Simulation summary

Compound & Symmetry & Case & Method & Theoretical band gap [eV] \\
\hline
monoclinic MnFe2Pt8 & C2/m, No. 12 & - & HSE06 & 0.00 \\
Ag2HgGeSe4 & I-42m & (100) surface, 14.7 Å film & optPBE-vdW & 0.48 \\
tetragonal RuIrCuAl(110) & P4mm, No. 99 & 10.1 Å thick & HSE06 & 0.00 \\
cubic MgNbCo2(110) & Fm-3m, No. 225 & 8.4 Å thick & HSE06 & 0.00 \\